DFT results

LDA predicts that ZnO in the flat-layer P6_3/mmc-type hexagonal structure (planarity imposed), 4.17% of cation sites occupied by Sr (unstressed, disorder represented by a single Zn₄₆Sr₂O₄₈ quasirandom cell) (remark: not checked against measurements) has a unit-cell parameter a of 3.400 Å and a lattice parameter c of 4.459 Å.